Calculated properties

underdense amorphous InGaZnO₄ of density 5.53 g/cm³, O atom (bonded to 1 In, 1 Ga and 1 Zn; to 1 In, 1 Ga and 2 Zn without the defect; 2.24 Å from the defect) at interstitial H (charge +1; as a hydroxyl; nearest metals Zn at 2.4 Å, In at 2.6 Å, In at 2.7 Å, Ga at 2.9 Å and In at 3.4 Å)
functional: r2SCAN meta-GGA
remark: such values missed their lab check; a learned potential made the glass; includes a lasting rearrangement of the glass
¹⁷O QCC (C_Q): -4.36 MHz
quadrupole asymmetry parameter η: 0.73

Si dangling-bond defect of the Si_2O≡Si type near the interface of SiO₂ on Si(001), 1.2 Å into the Si from interface 1, total charge 0, reaction: Si• + HCl → Si-Cl + H
functional: HSE06 hybrid DFT
remark: one path at one site in one model; the released atom ends up bonded, not free; an end point may not be fully relaxed; the path dips below its end; not checked against measurements
E_FS relative to neutral DB + HCl(g): -0.35 eV

amorphous SiO₂ after drying, with exposed, strained Si and a free OH coverage of 1.4 per nm², reaction O-H* + AsH3 → O-AsH2* + H2, 1.45 nm² cell
functional: r2SCAN+rVV10
remark: one patch of a glass that a learned potential made; the slab has a lower form
d(As–O) of the new bond in the product: 1.82 Å

TiH₂Cl⁻ formation by gas-phase elimination of atomic H from TiH₃Cl⁻
functional: ωB97M-V//ωB97X-D3(BJ)
remark: not checked against measurements
D(0 K): 2.71 eV